[GGA-PBEsol] monoclinic Cd3ZnTeSe3 (Cm): formation energy = -0.53 eV/atom
[r²SCAN] hexagonal Hf3Zr3GeSi2 (P-62m): formation energy = -0.68 eV/atom
[OFR2] ScAgAs2 (P4/nmm) (remark: doubtful: it includes the strain energy of another functional's geometry): formation energy = -0.66 eV/atom
[LDA] cubic Ti6Pt7Al16 (Fm-3m): formation energy = -0.83 eV/atom
[HSE] tetragonal Li2TlAsS4 (I-42m): formation energy = -0.73 eV/atom
[vdW-DF-C09] hexagonal niobium(IV) sulfide (NbS2) (P-6m2): formation energy = -1.37 eV/atom [observed: NbS2 (phase not stated): formation enthalpy = -356 kJ/mol (298.15 K)]
[MS1] orthorhombic ScPd4ZnInGa (Immm) (remark: doubtful: it includes the strain energy of another functional's geometry): formation energy = -0.71 eV/atom
[TPSS] CaIr4Zn8 (I4/mmm) (remark: doubtful: it includes the strain energy of another functional's geometry): formation energy = -0.28 eV/atom
[GGA-PBEsol] tetragonal TiGeSe4 (I41/a): formation energy = -0.50 eV/atom
[HSE] CaIrO3-type magnesium metagermanate: formation energy = -2.11 eV/atom [observed: MgGeO3 (phase not stated): formation enthalpy = -1208.3 kJ/mol (298 K)]
[r2SCAN+SOC] hexagonal LaPdP (P63/mmc) (remark: doubtful: it includes the strain energy of another functional's geometry): formation energy = -1.45 eV/atom
[r2SCAN+D3(BJ)] NbWMoSe6 (Cm): formation energy = -0.78 eV/atom
[r2SCAN+D3(BJ)-ATM] YPd2Si (P63/mmc): formation energy = -0.92 eV/atom
[PET-MAD-S 1.6 (machine-learned potential)] tetragonal copper indium selenide (CuInSe2) (I-42m): formation energy = -0.47 eV/atom [observed: CuInSe2 (I-42d): formation enthalpy = -200 kJ/mol]
[GGA-PBEsol] Sr5Mg4Zn (P4/mmm): formation energy = -0.07 eV/atom
[MACE-MPA-0 (machine-learned potential)] HfNi2Ru4Zn (Amm2): formation energy = -0.07 eV/atom
[r²SCAN] tetragonal Sr4AuGa (P4/mmm) (remark: doubtful: it includes the strain energy of another functional's geometry): formation energy = -0.42 eV/atom
[GGA-PBEsol] rhombohedral Ta3C2 (R-3c): formation energy = -0.64 eV/atom
[MACE-MPA-0 (machine-learned potential)] monoclinic CaPb2SnTe2S2 (P2/m) (remark: doubtful: the cell's symmetry or starting geometry may have kept it from a lower structure): formation energy = -0.73 eV/atom
[N12] monoclinic Mn2CrCo6Ge3 (C2/m) (remark: doubtful: it includes the strain energy of another functional's geometry): formation energy = -0.28 eV/atom
[r2SCAN+SOC] In2Au2Sn (P-3m1): formation energy = -0.16 eV/atom
[HSE] tetragonal CrGeO4 (I41md): formation energy = -1.78 eV/atom
[rev-vdW-DF2] monoclinic Hf2VPtSe6Te2 (Pm): formation energy = -0.79 eV/atom
[MS-PBEl] Hf3TaSiC (Aem2): formation energy = -0.39 eV/atom